Simulation summary

Formula & Space group & System & Method & Near-Fermi-level density of states (DOS, window half-width ≈ 0.4 eV) [states/eV per atom] \\
\hline
ZrMoN2 & R-3, rhombohedral & neutral vacancy on the molybdenum sublattice (VMo) (site 1 of 2), periodic cell with 48 atoms & DFT (r2SCAN) & 0.312 \\
Hf6InAl & P4/mmm & Cd substituting for Al, 1 in 4 & DFT (PBEsol) & 0.786 \\